Simulation summary

the iron aluminum silicide Fe<sub>4</sub>AlSi<sub>3</sub> [P4/mmm, no. 123] (temperature: 1600) was studied in PET-MAD, by classical dynamics, where its mean linear thermal expansion from 300 K to 1600 K in dynamics under a universal potential equals 11.4 10⁻⁶/K.
CdGe<sub>2</sub>O<sub>5</sub> [P-1, no. 2] (temperature: 1600) was studied in PET-MAD, by classical dynamics, where its mean linear thermal expansion from 300 K to 1600 K in dynamics under a universal potential equals 11.3 10⁻⁶/K.
HfTaN [P4/nmm] (temperature: 1600) was studied in PET-MAD, by classical dynamics, where its mean linear thermal expansion from 300 K to 1600 K in dynamics under a universal potential equals 8.0 10⁻⁶/K.
the vanadium molybdenum carbide VMoC [P3m1, no. 156] (temperature: 1600) was studied in PET-MAD, by classical dynamics, where its mean linear thermal expansion from 300 K to 1600 K in dynamics under a universal potential equals 7.6 10⁻⁶/K.
Within PET-MAD, by classical dynamics, Ti2In2N [R-3m] (temperature: 1600) is found to have a mean linear thermal expansion from 300 K to 1600 K in dynamics under a universal potential of 12.3 10⁻⁶/K.
Within PET-MAD, by classical dynamics, Hf<sub>4</sub>CN [I4<sub>1</sub>md, no. 109] (temperature: 1600) is found to have a mean linear thermal expansion from 300 K to 1600 K in dynamics under a universal potential of 8.0 10⁻⁶/K.
the scandium titanium nitride ScTi<sub>4</sub>N<sub>5</sub> [Immm, no. 71] (temperature: 1600) was studied in PET-MAD, by classical dynamics, where its mean linear thermal expansion from 300 K to 1600 K in dynamics under a universal potential equals 9.2 10⁻⁶/K.
Sc5O2 [C2/m] (temperature: 1600) was studied in PET-MAD, by classical dynamics, where its mean linear thermal expansion from 300 K to 1600 K in dynamics under a universal potential equals 19.6 10⁻⁶/K.